Calculated properties

Crystal  System  Theory  Remark  Energy of the crystal that it was cut from relative to the bulk monoclinic (P21/c) phase [meV per cation]
a free-standing (010) film of 2 cation layers cut from polar orthorhombic (Pca21) ZrO2  polar axis c, bare  LDA on r2SCAN+rVV10 geometries  not checked against measurements  40.1
freestanding (111)-oriented Hf<sub>0.5</sub>Zr<sub>0.5</sub>O<sub>2</sub> thin film 5 cation layers thick, cut from the ferroelectric orthorhombic Pca2_1 phase  polar axis c, Hf and Zr in alternate planes, with 1 × (O²⁻ added on the positive face and O²⁻ taken off on the negative face) per 45 Å² cell  r2SCAN on r2SCAN+rVV10 geometries  not checked against measurements  54.6